Calculated properties

At the HISS level, an N vacancy complexed with O near the interface of coherently strained Al0.25Ga0.75N on GaN(0001) (1.0 Å into the Al0.25Ga0.75N from interface 1, the Ga face, (0001), of GaN against Al0.25Ga0.75N) (remark: one site in one model; not checked against measurements) shows an O binding energy at fixed charge state q = +1 (free-atom reference, positive = bound) of 8.14 eV, an O binding energy E_b (free-atom reference, E_F at the GaN VBM, positive = bound) of 6.33 eV, an O binding energy E_b (free-atom reference, positive if bound, E_F at GaN midgap) of 8.14 eV and an O binding energy relative to the gas-phase atom (positive when bound, electron chemical potential at the GaN CBM) of 7.39 eV.
According to DFT-HSE06, an N vacancy with added O near the interface of SiO2 on GaN(1-100) (0.5 Å into the GaN from interface 1) (remark: one site in one model; includes a wider rearrangement of the stack; the carrier is trapped on other atoms nearby; not checked against measurements) has an O binding energy at fixed charge state q = 0 (free-atom reference, positive = bound) of 7.05 eV.
At the DFT-HSE06 level, a near-interface V_N plus O for SiO2 on Si3N4 (within non-crystalline Si3N4, 0.7 Å from interface no. 1) (remark: one site in one model; not checked against measurements) shows an O binding energy at fixed charge state q = 0 (free-atom reference, positive = bound) of 7.79 eV, an O binding energy at fixed charge state q = -1 (free-atom reference, positive = bound) of 7.44 eV and a dissociation energy for release of a free O atom, E_F = E_CBM of a-Si3N4 of 7.44 eV.
At the HISS level, an N vacancy with added O near the interface of Si3N4 on the polar faces of GaN (3.9 Å into the GaN from interface 1, the Ga face, (0001), of GaN against Si3N4) (remark: one site in one model; not checked against measurements) shows an O binding energy at fixed charge state q = +1 (free-atom reference, positive = bound) of 8.09 eV, an O binding energy E_b (free-atom reference, E_F at the GaN VBM, positive = bound) of 6.35 eV, an O binding energy E_b (free-atom reference, positive if bound, E_F at GaN midgap) of 8.09 eV and an O binding energy relative to the gas-phase atom (positive when bound, electron chemical potential at the GaN CBM) of 6.95 eV.
At the DFT-r2SCAN level, a regular Si-Si bond with added O near the interface of SiO2 on Si(001) (model 2) (1.9 Å into the Si from interface 1) (remark: one site in one model; not checked against measurements) shows an O binding energy at fixed charge state q = 0 (free-atom reference, positive = bound) of 7.54 eV, an energy gained on binding a free oxygen atom when the Fermi level lies at the valence band maximum of silicon of 7.54 eV, an energy required to remove O as a free atom with E_F at the center of the Si bandgap of 7.54 eV and an energy required to remove O as a free atom with E_F at the bottom of the Si conduction band of 7.54 eV.